First-principles data

compound	space group	case	theory	remark	result
HfZrO$_4$ (HZO)	Pc, No. 7	$\mathrm{Sc_{Hf}}$–$\mathrm{V_{O}}$ pair, 2Hf+1Zr-coordinated O site (mean 2.11 Å), net spin polarization 0 μB in the +1 charge state and 1 μB in the 0 charge state	HSE06	the host also self-traps holes; such energies were too low in their lab check	vertical emission energy for radiative hole capture at charge state 0 2.95 eV; vertical photoionisation energy for hole release from charge state +1 5.16 eV
monoclinic hafnium oxide	P2$_1$/c, No. 14	$\mathrm{N_{O}}$–$\mathrm{Ta_{Hf}}$ pair, O site with 4 Hf ligands, mean bond length 2.20 Å, net spin moment 1 μB when the charge is +1 and 0 μB when it is 0, metastable geometry at charge +1	HSE06	one charge is never the lowest (negative U); the host also self-traps holes; such energies were too low in their lab check	vertical emission energy for radiative hole capture at charge state 0 0.07 eV; vertical photoionisation energy for hole release from charge state +1 2.51 eV
wurtzite GaN	P63mc	In on Ga's site next to interstitial N, net spin 1 μB at charge +2 and 2 μB at charge +1	HISS	the pair isn't bound at some charges; such values missed their lab check	vertical emission energy for radiative capture of an electron by the defect in charge state +2 2.21 eV; vertical photoionisation energy for hole release from charge state +2 1.85 eV
cubic yttrium oxide	Ia$\bar{3}$, No. 206	$\mathrm{Sn_{Y}}$, 6-coordinate Y site, mean Y–O bond length 2.28 Å, spin-only moments 1 μB (charge 0) and 0 μB (charge -1)	r2SCAN	one charge is never the lowest (negative U); the host also self-traps holes; such energies were too low in their lab check	vertical emission energy for radiative hole capture at charge state -1 1.55 eV; vertical photoionisation energy for hole release from charge state 0 4.15 eV
4H-silicon carbide	-	$\mathrm{V_{C}}$–$\mathrm{H_{i}}$ pair, k configuration on the C sublattice, M(q = 0) = 1 μ_B, M(q = -1) = 0 μ_B	HISS	such values missed their lab check	vertical emission energy for radiative capture of an electron by the defect in charge state 0 0.17 eV; vertical optical transition energy for electron ionization at q = -1 1.36 eV; vertical emission energy for radiative hole capture at charge state -1 2.32 eV; vertical photoionisation energy for hole release from charge state 0 3.51 eV
β-Si3N4	P63/m	C on Si's site next to a vacancy of N, on the N site with 3 Si neighbours at a mean 1.73 Å, net spin 1 μB at charge +2 and 0 μB at charge +1	DD-r2SCAN	one charge is never the lowest (negative U); such values missed their lab check	vertical emission energy for radiative capture of an electron by the defect in charge state +2 4.12 eV; vertical photoionisation energy for hole release from charge state +2 2.83 eV
monoclinic zirconia	-	$\mathrm{Se_{O}}$, 3-coordinate O site, mean O–Zr bond length 2.09 Å, spin-only moments 1 μB (charge +1) and 0 μB (charge 0)	r2SCAN	it has rearranged away from the named sites; one charge is never the lowest (negative U); the host also self-traps holes; such energies were too low in their lab check	vertical emission energy for radiative hole capture at charge state 0 0.46 eV; vertical photoionisation energy for hole release from charge state +1 2.37 eV
InGaZnO$_4$ (IGZO)	P2/m, No. 10	$\mathrm{Li_{Zn}}$–$\mathrm{N_{O}}$ pair, ordered-cation cell, O site, neighbours 2 Ga + 2 Zn, d$_{avg}$ = 2.03 Å, M = 2 μB (q = +2), M = 1 μB (q = +1), metastable at q = +2	HISS	one charge is never the lowest (negative U); such values missed their lab check	vertical emission energy for radiative capture of an electron by the defect in charge state +2 0.89 eV; vertical photoionisation energy for hole release from charge state +2 3.16 eV
alpha-quartz silica	P3$_2$21, No. 154	$\mathrm{Al_{Si}}$–$\mathrm{Zr_{Si}}$ pair, net spin moment: 1 μB for charge 0, 0 μB for charge -1	HISS	the pair isn't bound at some charges; such values missed their lab check	vertical emission energy for radiative capture of an electron by the defect in charge state 0 5.02 eV; vertical optical transition energy for electron ionization at q = -1 8.19 eV; vertical emission energy for radiative hole capture at charge state -1 0.78 eV; vertical photoionisation energy for hole release from charge state 0 3.95 eV
antiferrodistortive strontium titanate	-	vanadium-on-titanium substitution, net spin moment: 1 μB for charge 0, 2 μB for charge -1	HISS	depends on the cell's size; may include a distortion of the host itself; such values missed their lab check	vertical emission energy for radiative capture of an electron by the defect in charge state 0 0.10 eV; vertical optical transition energy for electron ionization at q = -1 2.58 eV; vertical emission energy for radiative hole capture at charge state -1 1.48 eV; vertical photoionisation energy for hole release from charge state 0 3.96 eV
hexagonal lanthanum oxide	-	$\mathrm{Ni_{La}}$, net spin moment: 4 μB for charge +1, 3 μB for charge 0	r2SCAN	the same atoms are lower as another defect; such energies were too low in their lab check	vertical emission energy for radiative capture of an electron by the defect in charge state +1 3.35 eV
diamond cubic silicon	Fd$\bar{3}$m, No. 227	$\mathrm{Sb_{Si}}$–$\mathrm{Si_{i}}$ pair, total magnetization (μB): 0 for q = +3, 1 for q = +2, metastable minimum for q = +2	r2SCAN	the pair isn't bound at some charges; such energies were too low in their lab check	vertical emission energy for radiative capture of an electron by the defect in charge state +3 0.55 eV; vertical photoionisation energy for hole release from charge state +3 0.23 eV
3C-gallium phosphide	-	$\mathrm{Ta_{Ga}}$, net spin moment: 1 μB for charge +1, 2 μB for charge 0	HSE06	such energies were too low in their lab check	vertical emission energy for radiative capture of an electron by the defect in charge state +1 1.34 eV; vertical optical transition energy for electron ionization at q = 0 1.56 eV; vertical emission energy for radiative hole capture at charge state 0 0.70 eV; vertical photoionisation energy for hole release from charge state +1 0.92 eV
rutile (titanium dioxide)	-	$\mathrm{Ru_{Ti}}$, total magnetization (μB): 3 for q = +1, 2 for q = 0, metastable minimum for q = +1	HISS	depends on the cell's size; the host also self-traps holes; such values missed their lab check	vertical emission energy for radiative hole capture at charge state 0 0.93 eV; vertical photoionisation energy for hole release from charge state +1 2.74 eV
monoclinic gallium oxide	-	$\mathrm{Ca_{Ga}}$–$\mathrm{V_{Ga}}$ pair, Ga sites with 4 O ligands, mean bond length 1.84 Å, and 6 O ligands, mean bond length 2.00 Å, net spin moment 1 μB when the charge is +1 and 2 μB when it is 0	HISS	the same atoms are lower as another defect; the spin is unsure; may be a broken-symmetry spin state; the host also self-traps holes; such values missed their lab check	vertical emission energy for radiative hole capture at charge state 0 0.28 eV; vertical photoionisation energy for hole release from charge state +1 3.21 eV
wurtzite aluminum nitride	-	$\mathrm{Sr_{Al}}$, total magnetization (μB): 3 for q = +2, 2 for q = +1, metastable minimum for q = +1	HISS	the spin is unsure; such values missed their lab check	vertical emission energy for radiative capture of an electron by the defect in charge state +2 5.03 eV; vertical photoionisation energy for hole release from charge state +2 1.59 eV
alpha-Al2O3	R-3c	N on O's site, net spin 0 μB at charge +3 and 1 μB at charge +2	r2SCAN	it has rearranged away from the named sites; one charge would lose its carrier to a band; such energies were too low in their lab check	vertical emission energy for radiative capture of an electron by the defect in charge state +3 2.25 eV; vertical photoionisation energy for hole release from charge state +3 4.90 eV
cubic cadmium telluride	-	$\mathrm{Os_{Cd}}$, net spin moment: 0 μB for charge +2, 1 μB for charge +1	DD-r2SCAN	such values missed their lab check	vertical emission energy for radiative capture of an electron by the defect in charge state +2 0.98 eV; vertical optical transition energy for electron ionization at q = +1 1.54 eV; vertical emission energy for radiative hole capture at charge state +1 0.26 eV; vertical photoionisation energy for hole release from charge state +2 0.82 eV
periclase (magnesium oxide)	-	$\mathrm{Hg_{Mg}}$, net spin moment: 1 μB for charge +1, 0 μB for charge 0	r2SCAN	such energies were too low in their lab check	vertical emission energy for radiative capture of an electron by the defect in charge state +1 4.22 eV; vertical photoionisation energy for hole release from charge state +1 1.48 eV
zinc blende SiGe	F$\bar{4}$3m, No. 216	$\mathrm{V_{Si}}$–$\mathrm{H_{i}}$ pair, ordered-alloy cell, N↑ − N↓ equivalent to 2 μB with defect charge -1 and 1 μB with defect charge -2	DD-r2SCAN	the spin is unsure; such values missed their lab check	vertical emission energy for radiative capture of an electron by the defect in charge state -1 0.09 eV; vertical optical transition energy for electron ionization at q = -2 0.39 eV; vertical emission energy for radiative hole capture at charge state -2 0.70 eV; vertical photoionisation energy for hole release from charge state -1 1.01 eV
BN (boron nitride)	F$\bar{4}$3m, No. 216	$\mathrm{B_{N}}$, net spin moment: 1 μB for charge -1, 0 μB for charge -2	HISS	such values missed their lab check	vertical emission energy for radiative capture of an electron by the defect in charge state -1 1.46 eV; vertical optical transition energy for electron ionization at q = -2 3.13 eV; vertical emission energy for radiative hole capture at charge state -2 3.52 eV; vertical photoionisation energy for hole release from charge state -1 5.19 eV
rhombohedral LaAlO3	R-3c	Co on Al's site, net spin 2 μB at charge 0 and 3 μB at charge -1, in a metastable form at charge 0	r2SCAN	a lower electronic state was found; such energies were too low in their lab check	vertical emission energy for radiative capture of an electron by the defect in charge state 0 1.55 eV; vertical optical transition energy for electron ionization at q = -1 3.63 eV; vertical emission energy for radiative hole capture at charge state -1 0.76 eV; vertical photoionisation energy for hole release from charge state 0 2.84 eV
diamond (carbon)	-	$\mathrm{Co_{C}}$, net spin moment: 2 μB for charge -1, 3 μB for charge -2	HSE06	such energies were too low in their lab check	vertical emission energy for radiative capture of an electron by the defect in charge state -1 0.55 eV; vertical optical transition energy for electron ionization at q = -2 1.01 eV; vertical emission energy for radiative hole capture at charge state -2 4.29 eV; vertical photoionisation energy for hole release from charge state -1 4.74 eV
zincite (zinc oxide)	-	$\mathrm{Ga_{Zn}}$–$\mathrm{V_{Zn}}$ pair, net spin moment: 2 μB for charge +1, 1 μB for charge 0	DD-r2SCAN	such values missed their lab check	vertical emission energy for radiative capture of an electron by the defect in charge state +1 1.42 eV; vertical optical transition energy for electron ionization at q = 0 3.16 eV; vertical emission energy for radiative hole capture at charge state 0 0.19 eV; vertical photoionisation energy for hole release from charge state +1 1.92 eV